Compound	Case	Functional	Remark	Result
bare β-Si3N4(0001)	C atom (bonded to 3 H and N; C-N 1.47 Å; one of 9 alike) of intact adsorbed Ta(NMe2)5, coverage 0.67 per nm²	r2SCAN ΔSCF on r2SCAN+rVV10 geometries	not checked against measurements; the surface is metastable, as it has a lower form; at best metastable, as a reacted form is lower	core-level C 1s binding-energy shift (relative to C bonded to 3 H and N in gaseous Ta(NMe2)5) 0.94 eV; initial-state part of the C 1s shift (relative to C bonded to 3 H and N in gaseous Ta(NMe2)5) 1.88 eV; final-state (screening) part of the C 1s shift (relative to C bonded to 3 H and N in gaseous Ta(NMe2)5) -0.94 eV
the reaction (Cp)* → cyclo[CCHCHCHCH]* + H* on Al/Cu-terminated η2-CuAl(001) (axes b < c < a)	-	harmonic transition-state theory on RPBE//rev-vdW-DF2	-	log10 of the forward rate constant in s⁻¹ (200 °C) -0.2; log10 of the forward rate constant in s⁻¹ (300 °C) 2.1; log10 of the forward rate constant in s⁻¹ (400 °C) 3.7; log10 of the backward rate constant in s⁻¹ (300 °C, per site at unit coverages) 2.8
α-cristobalite SiO2(101) with 4.9 single silanols per nm²	band of the wag of CH2 bonded to two C (mixed with the wag of CH2 bonded to C and N; bend of OH bonded to Si; the higher in wavenumber of 2 such; one mode per cell) at the reacting site after the step O-H* + SiMe3(NC4H8) → O-SiMe2(NC4H8)* + CH4, 1.6 nm² cell	rev-vdW-DF2	not checked against measurements; the product may have lower forms	infrared intensity (per cell, field normal to the surface) 0.5 km/mol
dissociation of adsorbed HCOOH into adsorbed HCOO and H on N(CH3)2-precovered Mo(110) (4.5 N(CH3)2 per nm²)	simulation cell of 1.12 nm² in the surface plane	RPBE//rev-vdW-DF2	the layer rearranges into a higher form than its reference, and a lower one may exist; an adsorbed state may be short-lived; the barrier may be too high, as the path starts above the reactants' lowest state	reverse activation barrier from the separately adsorbed products 1.11 eV